the aqueous cleavage of the Si-O bond of Si(OSiH3)2(OH)-OSiH3 (a cluster model of SiO2) by water (helped by F⁻), 3 further explicit waters, etchant at 1 mol/L, associative path | ωB97M-V/SMD//B3LYP-D4 (remark: this method missed its lab check) | gas-phase electronic energy component of the Gibbs free energy of activation at 25 °C: -80.1 kJ mol⁻¹ | continuum solvation contribution to ΔG‡ at 25 °C: 77.9 kJ mol⁻¹ | zero-point correction to the Gibbs free energy barrier at 25 °C: 4.0 kJ mol⁻¹ | thermal enthalpy correction to ΔG‡ (excluding ZPE) at 25 °C: -8.9 kJ mol⁻¹ | −TΔ‡S (25 °C): 77.3 kJ mol⁻¹
oxidative reaction of the ClO⁻ ion with the Ge–Ge linkage of Ge(GeH$_{3}$)(OH)$_{2}$–GeH$_{3}$ (a molecular model of germanium) in aqueous medium, 1 M etchant, +3 explicit H2O, multi-step oxidation | ωB97M-V/SMD//B3LYP-D4 (remark: this method missed its lab check; ωB97M-V's barriers for Ge and SiGe are far above those from measured etch rates) | gas-phase electronic energy component of the Gibbs free energy of activation at 25 °C: -68.0 kJ mol⁻¹ | continuum solvation contribution to ΔG‡ at 25 °C: 76.3 kJ mol⁻¹ | zero-point correction to the Gibbs free energy barrier at 25 °C: 13.5 kJ mol⁻¹ | thermal enthalpy correction to ΔG‡ (excluding ZPE) at 25 °C: -4.5 kJ mol⁻¹ | −TΔ‡S (25 °C): 68.1 kJ mol⁻¹
aqueous cleavage of the Si-Si bond of SiH3-SiH3 (a cluster model of silicon) by F⁻, 3 additional explicit water molecules, 1 M etchant, associative mechanism | ωB97M-V/SMD//B3LYP-D4 (remark: this method missed its lab check) | gas-phase electronic energy component of the Gibbs free energy of activation at 25 °C: -17.8 kJ mol⁻¹ | continuum solvation contribution to ΔG‡ at 25 °C: 53.2 kJ mol⁻¹ | zero-point correction to the Gibbs free energy barrier at 25 °C: -1.0 kJ mol⁻¹ | thermal enthalpy correction to ΔG‡ (excluding ZPE) at 25 °C: -2.1 kJ mol⁻¹ | −TΔ‡S (25 °C): 53.7 kJ mol⁻¹
the aqueous cleavage of the Si-Si bond of Si(BH3⁻)(SiH3)(OH)-SiH3 (a cluster model of silicon with boron) by OH⁻, 3 further explicit waters, etchant at 1 mol/L, associative path | ωB97M-V/SMD//B3LYP-D4 (remark: this method missed its lab check; continuum solvation is poor at so high a charge) | gas-phase electronic energy component of the Gibbs free energy of activation at 25 °C: 196.5 kJ mol⁻¹ | continuum solvation contribution to ΔG‡ at 25 °C: -195.0 kJ mol⁻¹ | zero-point correction to the Gibbs free energy barrier at 25 °C: 13.6 kJ mol⁻¹ | thermal enthalpy correction to ΔG‡ (excluding ZPE) at 25 °C: -3.7 kJ mol⁻¹ | −TΔ‡S (25 °C): 62.2 kJ mol⁻¹
the aqueous cleavage of the Ge-Ge bond of GeH2(GeH3)-GeH3 (a cluster model of germanium) by HF2⁻, 3 further explicit waters, etchant at 1 mol/L, direct path with no adduct | ωB97M-V/SMD//B3LYP-D4 (remark: this method missed its lab check; a lower path may exist; ωB97M-V's barriers for Ge and SiGe are far above those from measured etch rates) | gas-phase electronic energy component of the Gibbs free energy of activation at 25 °C: 55.6 kJ mol⁻¹ | continuum solvation contribution to ΔG‡ at 25 °C: 46.6 kJ mol⁻¹ | zero-point correction to the Gibbs free energy barrier at 25 °C: -0.7 kJ mol⁻¹ | thermal enthalpy correction to ΔG‡ (excluding ZPE) at 25 °C: 7.4 kJ mol⁻¹ | −TΔ‡S (25 °C): 36.9 kJ mol⁻¹
the aqueous cleavage of the Si-C bond of SiF3-CH(SiH3)2 (a cluster model of SiC or SiCO) by F⁻, 3 further explicit waters, etchant at 1 mol/L, associative path | ωB97M-V/SMD//B3LYP-D4 (remark: this method missed its lab check) | gas-phase electronic energy component of the Gibbs free energy of activation at 25 °C: 114.1 kJ mol⁻¹ | continuum solvation contribution to ΔG‡ at 25 °C: 4.8 kJ mol⁻¹ | zero-point correction to the Gibbs free energy barrier at 25 °C: -8.2 kJ mol⁻¹ | thermal enthalpy correction to ΔG‡ (excluding ZPE) at 25 °C: -5.2 kJ mol⁻¹ | −TΔ‡S (25 °C): 12.2 kJ mol⁻¹
the aqueous cleavage of the Zr-N bond of Zr(OH)3-NH2 (a cluster model of the oxidised surface of a nitride of Zr) by acid hydrolysis with H3O⁺, 3 further explicit waters, etchant at 1 mol/L, hydrolysis | ωB97M-V/SMD//B3LYP-D4 (remark: this method missed its lab check; the metal has fewer neighbors than in many solids, so may react far more easily than its film; the metal may hold too few waters; ωB97M-V's barriers on metals are below measured ones) | gas-phase electronic energy component of the Gibbs free energy of activation at 25 °C: 92.0 kJ mol⁻¹ | continuum solvation contribution to ΔG‡ at 25 °C: -37.7 kJ mol⁻¹ | zero-point correction to the Gibbs free energy barrier at 25 °C: -1.6 kJ mol⁻¹ | thermal enthalpy correction to ΔG‡ (excluding ZPE) at 25 °C: -1.7 kJ mol⁻¹ | −TΔ‡S (25 °C): 3.3 kJ mol⁻¹
Si-O cleavage by aqueous HF/HCl in a Si(OH)$_{2}$F-OSi(OH)$_{3}$ cluster representing SiO$_{2}$, reactants plus 3 explicit H2O, preformed etchant complex conc. 1 M, associative mechanism | ωB97M-V/SMD//B3LYP-D4 (remark: this method missed its lab check) | gas-phase electronic energy component of the Gibbs free energy of activation at 25 °C: -81.6 kJ mol⁻¹ | continuum solvation contribution to ΔG‡ at 25 °C: 41.1 kJ mol⁻¹ | zero-point correction to the Gibbs free energy barrier at 25 °C: 17.5 kJ mol⁻¹ | thermal enthalpy correction to ΔG‡ (excluding ZPE) at 25 °C: -3.5 kJ mol⁻¹ | −TΔ‡S (25 °C): 63.9 kJ mol⁻¹
aqueous cleavage of the Zn-O bond of Zn(OH)(H2O)2-OIn(OH)2(H2O) (a cluster model of an oxide of In, Ga, Zn or Sn, such as IGZO or ITO) by acid hydrolysis with H3O⁺, 3 more waters included explicitly, 1 mol dm⁻³ etchant, proceeds by hydrolysis | ωB97M-V/SMD//B3LYP-D4 (remark: this method missed its lab check; the metal has fewer neighbors than in many solids, so may react far more easily than its film; the metal may hold too few waters; ωB97M-V's barriers on metals are below measured ones; forms with a further bridge, which can be much lower, were left out) | gas-phase electronic energy component of the Gibbs free energy of activation at 25 °C: 34.1 kJ mol⁻¹ | continuum solvation contribution to ΔG‡ at 25 °C: -8.0 kJ mol⁻¹ | zero-point correction to the Gibbs free energy barrier at 25 °C: 1.9 kJ mol⁻¹ | thermal enthalpy correction to ΔG‡ (excluding ZPE) at 25 °C: -4.0 kJ mol⁻¹ | −TΔ‡S (25 °C): 7.9 kJ mol⁻¹
Si–O bond cleavage in Si(OSiH$_{3}$)(OH)$_{2}$-OSiH$_{3}$ (a cluster model of SiO$_{2}$) by HCl in aqueous solution, reactants plus 3 explicit H2O, preformed etchant complex conc. 1 M, associative mechanism | ωB97M-V/SMD//B3LYP-D4 (remark: this method missed its lab check) | gas-phase electronic energy component of the Gibbs free energy of activation at 25 °C: -49.4 kJ mol⁻¹ | continuum solvation contribution to ΔG‡ at 25 °C: 73.0 kJ mol⁻¹ | zero-point correction to the Gibbs free energy barrier at 25 °C: 8.1 kJ mol⁻¹ | thermal enthalpy correction to ΔG‡ (excluding ZPE) at 25 °C: 1.7 kJ mol⁻¹ | −TΔ‡S (25 °C): 52.1 kJ mol⁻¹
breaking in water of the tantalum–oxygen bond of TaO(OH)$_{2}$-OTaO(OH)$_{2}$, a cluster mimicking Ta$_{2}$O$_{5}$, by NH$_{2}$OH binding through its own oxygen, plus 3 explicit H2O, etchant conc. 1 M, route beginning with attachment of the incoming group to the metal | ωB97M-V/SMD//B3LYP-D4 (remark: this method missed its lab check; the metal has fewer neighbors than in many solids, so may react far more easily than its film; the metal may hold too few waters; ωB97M-V's barriers on metals are below measured ones; forms with a further bridge, which can be much lower, were left out) | gas-phase electronic energy component of the Gibbs free energy of activation at 25 °C: 50.9 kJ mol⁻¹ | continuum solvation contribution to ΔG‡ at 25 °C: 6.7 kJ mol⁻¹ | zero-point correction to the Gibbs free energy barrier at 25 °C: -3.4 kJ mol⁻¹ | thermal enthalpy correction to ΔG‡ (excluding ZPE) at 25 °C: -0.5 kJ mol⁻¹ | −TΔ‡S (25 °C): -0.6 kJ mol⁻¹
H$_{2}$O$_{2}$-mediated Si–O bond scission in the SiO$_{2}$ model cluster Si(OH)$_{3}$-OSi(OH)$_{3}$ in water without cleavage of the etchant's O–O bond, 3 additional explicit water molecules, 1 M etchant, associative mechanism | ωB97M-V/SMD//B3LYP-D4 (remark: this method missed its lab check) | gas-phase electronic energy component of the Gibbs free energy of activation at 25 °C: -59.3 kJ mol⁻¹ | continuum solvation contribution to ΔG‡ at 25 °C: 69.2 kJ mol⁻¹ | zero-point correction to the Gibbs free energy barrier at 25 °C: 8.0 kJ mol⁻¹ | thermal enthalpy correction to ΔG‡ (excluding ZPE) at 25 °C: -3.4 kJ mol⁻¹ | −TΔ‡S (25 °C): 60.7 kJ mol⁻¹
acidic Ge–N hydrolysis of Ge(OH)$_{3}$-NH$_{2}$ (oxidized Ge nitride surface cluster) with H$_{3}$O⁺(aq), 3 additional explicit water molecules, 1 M etchant, associative mechanism | ωB97M-V/SMD//B3LYP-D4 (remark: this method missed its lab check) | gas-phase electronic energy component of the Gibbs free energy of activation at 25 °C: 34.9 kJ mol⁻¹ | continuum solvation contribution to ΔG‡ at 25 °C: 20.2 kJ mol⁻¹ | zero-point correction to the Gibbs free energy barrier at 25 °C: -7.8 kJ mol⁻¹ | thermal enthalpy correction to ΔG‡ (excluding ZPE) at 25 °C: -1.7 kJ mol⁻¹ | −TΔ‡S (25 °C): 2.6 kJ mol⁻¹
aqueous-phase rupture of the Si–O linkage by HF in titanium silicate modeled as the cluster Si(OH)$_{3}$-OTi(OH)$_{3}$, 3 additional explicit water molecules, 1 M etchant, associative mechanism | ωB97M-V/SMD//B3LYP-D4 (remark: this method missed its lab check; the metal has fewer neighbors than in many solids, so may react far more easily than its film; the metal may hold too few waters; forms with a further bridge, which can be much lower, were left out) | gas-phase electronic energy component of the Gibbs free energy of activation at 25 °C: -31.9 kJ mol⁻¹ | continuum solvation contribution to ΔG‡ at 25 °C: 8.1 kJ mol⁻¹ | zero-point correction to the Gibbs free energy barrier at 25 °C: 14.7 kJ mol⁻¹ | thermal enthalpy correction to ΔG‡ (excluding ZPE) at 25 °C: -5.0 kJ mol⁻¹ | −TΔ‡S (25 °C): 63.1 kJ mol⁻¹
H$_{2}$O$_{2}$-mediated Zr–O bond scission in the ZrO$_{2}$ model cluster ZrF$_{3}$-OZr(OH)$_{3}$ in water without cleavage of the etchant's O–O bond, plus 3 explicit H2O, etchant conc. 1 M, route beginning with attachment of the incoming group to the metal | ωB97M-V/SMD//B3LYP-D4 (remark: this method missed its lab check; the metal has fewer neighbors than in many solids, so may react far more easily than its film; the metal may hold too few waters; ωB97M-V's barriers on metals are below measured ones; forms with a further bridge, which can be much lower, were left out) | gas-phase electronic energy component of the Gibbs free energy of activation at 25 °C: 27.6 kJ mol⁻¹ | continuum solvation contribution to ΔG‡ at 25 °C: 28.2 kJ mol⁻¹ | zero-point correction to the Gibbs free energy barrier at 25 °C: -5.5 kJ mol⁻¹ | thermal enthalpy correction to ΔG‡ (excluding ZPE) at 25 °C: 1.8 kJ mol⁻¹ | −TΔ‡S (25 °C): -6.0 kJ mol⁻¹
the aqueous cleavage of the Si-B bond of Si(OH)3-BH3⁻ (a cluster model of boron-doped silicon) by OH⁻, 3 further explicit waters, etchant at 1 mol/L, dissociative path | ωB97M-V/SMD//B3LYP-D4 (remark: this method missed its lab check; continuum solvation is poor at so high a charge) | gas-phase electronic energy component of the Gibbs free energy of activation at 25 °C: 297.2 kJ mol⁻¹ | continuum solvation contribution to ΔG‡ at 25 °C: -225.0 kJ mol⁻¹ | zero-point correction to the Gibbs free energy barrier at 25 °C: 7.3 kJ mol⁻¹ | thermal enthalpy correction to ΔG‡ (excluding ZPE) at 25 °C: -5.6 kJ mol⁻¹ | −TΔ‡S (25 °C): 64.3 kJ mol⁻¹